Task: estimate the ωB97M-V/SMD//B3LYP-D4 with no outer waters result for the aqueous species Mn(OH)4²⁻ (tetrahedral, sextet).
Answer: IAO partial charge of Mn 1.36 e, mean IAO charge of the hydroxo ligands -0.84 e, net atomic charge of the most positive H from IAO population analysis 0.359 e and spin population on Mn 4.74

Q: What does HSE06 give for S substituting for Zr in free-standing monolayer 1T-ZrS2?
A: The most stable charge state for EF at midgap is 0.00 e, the upper end of the range of stable charges is 2 e and the smallest stable q (signed) is -2 e.

Q: What does r2SCAN+rVV10 give for Sc-substituted polar orthorhombic Hf0.75Zr0.25O2 with Sc on 6.25% of cation sites and 1.56% of the O sites vacant to compensate it (0 GPa, Hf23Zr7Sc2O63 quasirandom supercell, single configuration)?
A: The average Bader charge of Sc is 2.12 e, the average Bader charge of Hf is 2.73 e, the average Bader charge of Zr is 2.69 e and the average Bader charge of O is -1.36 e.

Q: What does RPBE give for PH3 on clean Ir(111) (non-dissociative adsorption, θ = 0.98 nm⁻²) (remark: at best metastable, as a reacted form is lower in r2SCAN+rVV10)?
A: The shortest P-Ir bond length between adsorbate and surface is 2.25 Å.

Q: What does r2SCAN give for a Zn atom (bonded to 4 O; 3.17 Å from the defect) at an O vacancy holding two H (charge +2; as one H on metal and a hydroxyl; the missing O was bonded to 2 In and 1 Ga; nearest metals Ga at 1.7 Å, In at 2.1 Å, Zn at 3.2 Å, In at 3.3 Å and Zn at 3.4 Å) in amorphous InGaZnO_x (In/Ga/Zn molar ratio 5/1/6) (remark: not checked against measurements; a learned potential made the glass; without the cell's charged background, about 0.2 eV higher per unit of positive charge; with the core hole its sign may differ)?
A: The initial-state Zn 1s binding energy relative to the average for zinc in the defect-free film is 0.03 eV and the initial-state Zn 1s core-level binding energy shift relative to the same atom in the defect-free structure is -0.20 eV.

Q: What does transition-state theory on optB88-vdW//r2SCAN+rVV10 give for methoxo(methyl)bis(methylcyclopentadienyl)hafnium adsorbed on a full inhibitor layer of butylphosphonic acid (bound by BuPO3H2 → PC4H10O3* + ½ H2; 5.4 per nm²) on bare Cu(111) surface (surface cell area 1.48 nm², p = 10 Pa) (remark: not checked against measurements; with estimated vibrations)?
A: The lg θeq for molecular adsorption at 250 °C, with no reactions considered is -8.4.

Task: estimate the PBEsol result for the band of the wag of PH2 bonded to Si (one mode per cell) at the reacting site after the step PH3(g) → PH2* + H* (at the two atoms of one dimer (bare Si and bare Si)) on Si(001)-2×1 surface without adsorbates (simulation cell of 2.4 nm²) (remark: the product may have lower forms).
Answer: harmonic frequency 611 cm^-1

Q: What does harmonic transition-state theory on RPBE//rev-vdW-DF2 give for hydrogen abstraction by the Si-terminated CoSi2(111) surface (SiHN(C(CH3)(NCH(CH3)2))(CH(CH3)2)* → SiN(C(CH3)(NCH(CH3)2))(CH(CH3)2)* + H*)?
A: The log10(kf/s⁻¹) at 200 °C is 7.7, the log10(kf/s⁻¹) at 300 °C is 8.6, the log10(kf/s⁻¹) at 400 °C is 9.2 and the log10 of the reverse rate constant in s⁻¹ at 300 °C, per site at unit coverages is 0.9.

Q: What does optB86b-vdW on r2SCAN geometries give for Ni diffusion via vacancies in cubic HfN (hafnium mononitride) (No. 225) (substituting for N, as a complex with a vacant N site) (remark: not checked against measurements)?
A: The vacancy–solute binding energy, positive for attraction is 0.12 eV.

Q: What does r2SCAN give for interstitial chlorine in amorphous indium zinc oxide (In:Zn = 5:1) (EF − E_CBM = 0, Δμ = 0 with respect to ½Cl2) (remark: a learned potential made the glass; not checked against measurements)?
A: The root-mean-square deviation of the formation energy from its site average, charge -1 is 0.45 eV.

Q: What does LAK on r2SCAN geometries give for an O atom (bonded to 1 In and 2 Ga at 1.89 to 2.21 Å) in amorphous InGaO_x (In/Ga = 1/1) (sample 3, generated by quenching, no defect introduced) (remark: such values missed their lab check; a learned potential made the glass)?
A: The nuclear quadrupole coupling constant C_Q of ¹⁷O is 2.76 MHz.

Task: estimate the HSE06 result for an O vacancy near where Al2O3 meets the (0001) face of 4H-SiC (a-Al2O3/4H-SiC(000-1) C-face, interface 2, 1.8 Å into the a-Al2O3, site bonded to 3 Al) (remark: one site in one model; the glass itself may hold the carrier; includes a wider rearrangement of the stack; not converged with the cell's size; a lower structure may be missing; this method missed its lab check).
Answer: (+2/+1) charge transition level above the VBM of 4H-SiC 0.93 eV, thermodynamic charge-transition level ε(+2/+1) below the conduction-band minimum of 4H-SiC 2.20 eV, (+2/+1) charge transition level above the VBM of amorphous Al2O3 3.21 eV and thermodynamic transition level (+2/+1), energy below the conduction band minimum of amorphous Al2O3 2.22 eV